Computed values

Crystal	Space group	System	Functional	Remark	Result
Hf2TiN	Immm	(103) surface	the study of adsorption in HSE06 (starting from r²SCAN's structures)	-	adsorption energy of O by HSE06 -3.31 eV
TlTiWO₅F	Ima2	-	r²SCANh	-	calculated band gap 4.24 eV
PrSn2	Cmmm	-	r2SCAN meta-GGA	-	volume 28.6 Å³ per atom
Pd₁₃Ga₂	P1̄	-	r2SCAN meta-GGA	-	shear modulus 36 GPa; Young's modulus 101 GPa
Ca₃Bi₂O	Cmcm	-	r²SCAN+rVV10	-	net magnetic moment 0.00 μB per atom
Mn₁₀Ge₃Si₃	P6̄2m	-	r2SCAN meta-GGA	-	bulk modulus 130 GPa
NiIn18Mo2O36	P1	-	r2SCAN meta-GGA	the magnetic order is undecided	largest atomic moment 0.61 μB; magnetisation 0.03 T; lead of parallel spins over the best other order 0.0 meV per magnetic atom
Nb₅SiB₂ T2 phase (3 1 0)	-	-	r2SCAN meta-GGA	-	surface energy 2.98 J/m²
Ba₂PbO₄ (1 1 1)	Pbam	-	r2SCAN meta-GGA	-	ionization potential 3.97 eV
Nb3TeI3Cl4	P3m1	-	DD-r²SCANH with spin-orbit coupling	-	excess of the least direct gap over the band gap by DD-r2SCANH 0.05 eV
TbFe₂B₂	I4/mmm	-	r2SCAN meta-GGA	4f moments left out; the magnetic order is undecided	largest atomic moment 1.67 μB; magnetisation 0.56 T; size of the spin polarisation at Fermi level 12 %; lead of parallel spins over the best other order 0.0 meV per magnetic atom
Hf₄AlC₂	Cmcm	isolated P solute atom	r2SCAN meta-GGA	-	heat of solution of P on C's site -2.37 eV; heat of solution of P on C's site at saturation 0.67 eV; change of volume by one atom of P on C's site 11.4 Å³
Na₃Li (0 1 1)	Immm	-	r2SCAN meta-GGA	-	surface energy 0.26 J/m²
Li₂In₃SbO₈	R3̄m	-	r2SCAN meta-GGA	-	volume 12.8 Å³ per atom
CsGaTe₂	I4̄2d	NSP calculation	r2SCAN meta-GGA	-	formation energy -0.85 eV per atom
Zn₂Ge₂SbP₃	C2	-	HSE06 hybrid DFT	-	calculated least direct gap 1.42 eV